Calculated properties

With LDA, we obtain for the (001) surface of W2MoSi6 (space group C222) (19.8 Å film) (remark: doubtful: it includes the strain energy of another functional's geometry) an E_surf of 2.30 J m-2.

Calculations on SrAu2As2(100) surface (space group P4/nmm) (film 9.0 angstroms in thickness) with PBEsol yield an E_surf of 0.66 J m-2.

With PET-OMat-S+D3(BJ) (machine-learned potential), we obtain for Cd6Te5Se(10-10) surface (space group P31m) (film 13.9 angstroms in thickness) an E_surf of 0.33 J m-2.

With r2SCAN, we obtain for Y2Sc3N5(110) surface (space group I4/mmm) (film 7.0 angstroms in thickness) (remark: doubtful: it includes the strain energy of another functional's geometry) an E_surf of 1.10 J m-2.

Calculations on BeCdZnSe3(11-20) surface (space group P3m1) (film 5.9 angstroms in thickness) with PET-OMAD-S+D3(BJ) (machine-learned potential) yield an E_surf of 0.60 J m-2.

With LDA, we obtain for B20 manganese silicide(001) surface (space group P2_13) (film 6.7 angstroms in thickness) (remark: doubtful: it includes the strain energy of another functional's geometry) an E_surf of 2.85 J m-2.

Calculations on CsGeBr2Cl(010) surface (space group Cm) (film 12.0 angstroms in thickness) with PBE+D3(BJ) yield an E_surf of 0.24 J m-2.

With PET-MAD-S 1.6 (machine-learned potential), we obtain for β-zirconium monosilicide(001) surface (space group Cmcm) (film 9.4 angstroms in thickness) an E_surf of 1.96 J m-2.

With PBEsol, we obtain for dirubidium carbonate(10-11) surface (space group P6_3/mcm) (film 6.1 angstroms in thickness) an E_surf of 0.22 J m-2.

With PET-OMAD-S (machine-learned potential), we obtain for tantalum(III) nitride(10-10) surface (space group P-62m) (film 16.5 angstroms in thickness) an E_surf of 2.50 J m-2.

With PET-OMat-S (machine-learned potential), we obtain for ilmenite-type zinc metatitanate(0001) surface (film 9.2 angstroms in thickness) an E_surf of 0.51 J m-2.

With r2SCAN, we obtain for the (100) surface of BeO (space group P42/mnm) (11.5 Å film) an E_surf of 0.98 J m-2.

Calculations on Ti2Mo2CN(100) surface (space group Imm2) (film 6.3 angstroms in thickness) with r2SCAN (remark: doubtful: it includes the strain energy of another functional's geometry) yield an E_surf of 2.14 J m-2.

With r2SCAN, we obtain for Ni2MgSn(110) surface (space group Fm-3m) (film 6.5 angstroms in thickness) an E_surf of 1.16 J m-2.

With PBE, we obtain for the (111) surface of L12 PtNi3 (space group Pm-3m) (4.2 Å film) an E_surf of 1.75 J m-2.

With PET-OMat-S (machine-learned potential), we obtain for the (100) surface of SrPdZnSi2 (space group I-4m2) (4.3 Å film) an E_surf of 0.86 J m-2.

Calculations on the (001) face of crocoite (lead(II) chromate) (film 10.4 angstroms in thickness) with PET-MAD-S 1.6 (machine-learned potential) yield an E_surf of 0.27 J m-2.

Calculations on CoAl6(010) surface (space group Immm) (film 9.4 angstroms in thickness) with PBE yield an E_surf of 1.22 J m-2.

Calculations on the (010) surface of MgZn3S3Se (space group Cm) (3.9 Å film) with PBEsol yield an E_surf of 0.39 J m-2.

With bond-order (force field), we obtain for zinc telluride(110) surface (space group F-43m) (film 13.1 angstroms in thickness) an E_surf of 0.74 J m-2. When it is measured, the surface energy is 0.56 J/m² ((110) face, fracture energy, fracture experiments).

Calculations on fcc elemental ruthenium(111) surface (film 6.6 angstroms in thickness) with LDA (remark: doubtful: it includes the strain energy of another functional's geometry) yield an E_surf of 2.79 J m-2.

Calculations on ordered Ge0.5Si0.5O2(001) surface (space group P2_1/c) (film 9.4 angstroms in thickness) with PBEsol+D3 (remark: doubtful: it includes the strain energy of another functional's geometry) yield an E_surf of 2.19 J m-2.

Calculations on GeBiTe2(110) surface (space group P2/m) (film 6.2 angstroms in thickness) with PBE (remark: doubtful: it includes the strain energy of another functional's geometry) yield an E_surf of 0.09 J m-2.

Calculations on WMoGeSi3(010) surface (space group Amm2) (film 6.9 angstroms in thickness) with PBE yield an E_surf of 2.04 J m-2.

With PBE, we obtain for CoNiAl2(100) surface (space group I4/mmm) (film 10.1 angstroms in thickness) an E_surf of 1.73 J m-2.

With PBE, we obtain for rutile rhodium(IV) oxide(100) surface (film 8.9 angstroms in thickness) (remark: doubtful: it includes the strain energy of another functional's geometry) an E_surf of 1.46 J m-2.

With PET-OMat-S (machine-learned potential), we obtain for YbTlSSe(11-20) surface (space group R3m) (film 4.2 angstroms in thickness) an E_surf of 0.37 J m-2.

Calculations on CoNiSi4(101) surface (space group P4/mmm) (film 6.2 angstroms in thickness) with PET-OMAD-S (machine-learned potential) yield an E_surf of 1.50 J m-2.

With PBE, we obtain for lanthanum orthotantalate(100) surface (space group I-4m2) (film 4.0 angstroms in thickness) an E_surf of 0.42 J m-2.

With PBE, we obtain for CoNiSi2(010) surface (space group Pmc2_1) (film 17.5 angstroms in thickness) an E_surf of 2.90 J m-2.

Calculations on TiSiC2(11-20) surface (space group R3m) (film 7.9 angstroms in thickness) with PET-MAD-S 1.6+D3(BJ) (machine-learned potential) yield an E_surf of 2.37 J m-2.

With PBE, we obtain for the (001) surface of ZrTiN2 (space group Pmmn) (12.4 Å film) (remark: doubtful: it includes the strain energy of another functional's geometry) an E_surf of 2.75 J m-2.